Computed values

We ran GW (G0W0 from LDA) on silver monohydride (P6₃mc) and found that its calculated smallest direct gap is 2.631 eV.